Computed values

## free-standing (011) slab of polar orthorhombic (Pca21) HfO2 with 8 cation layers, polar axis c, with 1 × (NH2⁻ added on the positive face and H⁺ added on the negative face) per 37 Å² cell
r2SCAN+rVV10 results
remark: not checked against measurements
polar displacement in the film's middle as a share of the bulk's (along the bulk's direction): 107 %
polar displacement of the cations relative to the anions in the film's middle (in-plane magnitude): 0.218 Å
polar displacement of the cations relative to the anions in the film's middle (toward the positive face): 0.219 Å